Computed values

With r²SCAN, harmonic, we obtain for Sr2IrTaO6 (P21/c) a r2SCAN wavenumber of the lowest Γ-point optical phonon (negative when imaginary) of 75 cm^-1, a maximum Γ-point phonon frequency ω_max (r²SCAN, no non-analytic term correction) of 838 cm^-1, a r2SCAN frequency of the softest cell-doubling mode (imaginary shown as negative) of 51 cm^-1, a frequency of the leading phonon instability in r²SCAN (negative, 0 if no mode is unstable) of 0 cm^-1, a highest phonon frequency calculated with r2SCAN of 840 cm^-1 and a r2SCAN phonon frequency averaged over all modes of 324 cm^-1.
Calculations on Rb2Te3 (Immm, #71) with r²SCAN+rVV10, harmonic yield a r2SCAN wavenumber of the lowest Γ-point optical phonon (negative when imaginary) of 35 cm^-1, a maximum Γ-point phonon frequency ω_max (r²SCAN, no non-analytic term correction) of 137 cm^-1, a r2SCAN frequency of the softest cell-doubling mode (imaginary shown as negative) of -14 cm^-1, a frequency of the leading phonon instability in r²SCAN (negative, 0 if no mode is unstable) of -14 cm^-1 and a highest phonon frequency calculated with r2SCAN of 151 cm^-1.
With r²SCAN, harmonic, we obtain for Li10Lu10O19 (C2, #5) a r2SCAN wavenumber of the lowest Γ-point optical phonon (negative when imaginary) of 77 cm^-1, a maximum Γ-point phonon frequency ω_max (r²SCAN, no non-analytic term correction) of 663 cm^-1, a r2SCAN frequency of the softest cell-doubling mode (imaginary shown as negative) of 47 cm^-1, a frequency of the leading phonon instability in r²SCAN (negative, 0 if no mode is unstable) of 0 cm^-1, a highest phonon frequency calculated with r2SCAN of 684 cm^-1 and a r2SCAN phonon frequency averaged over all modes of 296 cm^-1.
With r²SCAN, harmonic, we obtain for Na2GeO3 (Cmc2_1, #36) a r2SCAN wavenumber of the lowest Γ-point optical phonon (negative when imaginary) of 136 cm^-1, a maximum Γ-point phonon frequency ω_max (r²SCAN, no non-analytic term correction) of 803 cm^-1, a r2SCAN frequency of the softest cell-doubling mode (imaginary shown as negative) of 52 cm^-1, a frequency of the leading phonon instability in r²SCAN (negative, 0 if no mode is unstable) of 0 cm^-1, a highest phonon frequency calculated with r2SCAN of 868 cm^-1 and a r2SCAN phonon frequency averaged over all modes of 338 cm^-1.
Calculations on Y2Zn4HfO4S5 (P-4m2, #115) with r²SCAN, harmonic yield a r2SCAN wavenumber of the lowest Γ-point optical phonon (negative when imaginary) of 37 cm^-1, a maximum Γ-point phonon frequency ω_max (r²SCAN, no non-analytic term correction) of 659 cm^-1, a r2SCAN frequency of the softest cell-doubling mode (imaginary shown as negative) of -168 cm^-1, a frequency of the leading phonon instability in r²SCAN (negative, 0 if no mode is unstable) of -168 cm^-1 and a highest phonon frequency calculated with r2SCAN of 676 cm^-1.
With r²SCAN+rVV10, harmonic, we obtain for KZr2Se4 (Cmcm, #63) a r2SCAN wavenumber of the lowest Γ-point optical phonon (negative when imaginary) of 37 cm^-1, a maximum Γ-point phonon frequency ω_max (r²SCAN, no non-analytic term correction) of 244 cm^-1, a r2SCAN frequency of the softest cell-doubling mode (imaginary shown as negative) of 25 cm^-1, a frequency of the leading phonon instability in r²SCAN (negative, 0 if no mode is unstable) of 0 cm^-1, a highest phonon frequency calculated with r2SCAN of 244 cm^-1 and a r2SCAN phonon frequency averaged over all modes of 140 cm^-1.
Calculations on AgSbO3 (Fd-3m) with r²SCAN, harmonic yield a r2SCAN wavenumber of the lowest Γ-point optical phonon (negative when imaginary) of -39 cm^-1, a maximum Γ-point phonon frequency ω_max (r²SCAN, no non-analytic term correction) of 824 cm^-1, a r2SCAN frequency of the softest cell-doubling mode (imaginary shown as negative) of -32 cm^-1, a frequency of the leading phonon instability in r²SCAN (negative, 0 if no mode is unstable) of -39 cm^-1 and a highest phonon frequency calculated with r2SCAN of 845 cm^-1.
With r²SCAN+rVV10, harmonic, we obtain for Ba4Sb2Te (I-42d, #122) a r2SCAN wavenumber of the lowest Γ-point optical phonon (negative when imaginary) of 48 cm^-1, a maximum Γ-point phonon frequency ω_max (r²SCAN, no non-analytic term correction) of 116 cm^-1, a r2SCAN frequency of the softest cell-doubling mode (imaginary shown as negative) of 34 cm^-1, a frequency of the leading phonon instability in r²SCAN (negative, 0 if no mode is unstable) of 0 cm^-1, a highest phonon frequency calculated with r2SCAN of 143 cm^-1 and a r2SCAN phonon frequency averaged over all modes of 80 cm^-1.
Calculations on CuIn3Se5 (P2_1, #4) with r²SCAN+rVV10, harmonic yield a r2SCAN wavenumber of the lowest Γ-point optical phonon (negative when imaginary) of 36 cm^-1, a maximum Γ-point phonon frequency ω_max (r²SCAN, no non-analytic term correction) of 243 cm^-1, a r2SCAN frequency of the softest cell-doubling mode (imaginary shown as negative) of 24 cm^-1, a frequency of the leading phonon instability in r²SCAN (negative, 0 if no mode is unstable) of 0 cm^-1, a highest phonon frequency calculated with r2SCAN of 246 cm^-1 and a r2SCAN phonon frequency averaged over all modes of 134 cm^-1.